compound; space group; case; functional; result; lab value
NbTaK2O6; Pm; -; DFT-PBEsol; "lattice constant a 4.006 Å; lattice constant b 3.980 Å; lattice constant c 7.996 Å; density 5.837 g/cm³; mean distance to the nearest neighbour 2.106 Å; β of the conventional cell 90.05 °"; -
AgTlSe2; I-4m2; -; DFT-r2SCAN; "lattice constant a 3.636 Å; lattice constant c 15.28 Å; density 7.729 g/cm³; mean distance to the nearest neighbour 2.746 Å"; -
LiOH (lithium hydroxide); R3m; -3% uniaxial strain parallel to [0001]; DFT-PBEsol; "lattice constant a 3.420 Å; lattice constant c 6.531 Å; density 1.804 g/cm³; mean distance to the nearest neighbour 1.291 Å; mean transverse strain 0.456 %"; unstrained LiOH (P4/nmm): density 1430 kg/m³
NiMn2SnO6; R3; +3% biaxial strain in the (0001) plane; DFT-PBE; "lattice constant a 5.339 Å; lattice constant c 13.53 Å; density 5.718 g/cm³; mean distance to the nearest neighbour 2.018 Å; shortest distance from O to its first shell of neighbours 1.975 Å; longest distance from O to its first shell of neighbours 2.209 Å"; -
alpha-cristobalite-type carbon dioxide; P4_12_12; pressure: 6 GPa; DFT (LDA); "lattice constant a 3.944 Å; lattice constant c 5.430 Å; density 3.460 g/cm³; mean distance to the nearest neighbour 1.363 Å; mean distance from the C site to its 4 nearest neighbours 1.379 Å"; CO2 (cubic, Pa-3) at ambient pressure: density 1.56 g/cm³ (194 K)
W2GaCuO8; P2; biaxially strained by -3% in the (001) plane; DFT-PBEsol; "lattice constant a 4.461 Å; lattice constant b 5.466 Å; lattice constant c 5.053 Å; density 8.479 g/cm³; mean distance to the nearest neighbour 1.870 Å; shortest distance from W to its first shell of neighbours 1.803 Å"; -
Na2Pd3Ni3Ge4; P6/mmm; -; DFT-PBE; "lattice constant a 5.559 Å; lattice constant c 7.519 Å; density 6.864 g/cm³; mean distance to the nearest neighbour 2.567 Å; shortest distance from Ge to its first shell of neighbours 2.388 Å; longest distance from Ge to its first shell of neighbours 2.557 Å"; -
MoWO6; P2_1/m; biaxially strained by -2% in the (001) plane; rVV10; "lattice constant a 3.797 Å; lattice constant b 3.670 Å; lattice constant c 14.68 Å; density 6.102 g/cm³; mean distance to the nearest neighbour 1.788 Å; shortest distance from Mo to its first shell of neighbours 1.690 Å"; -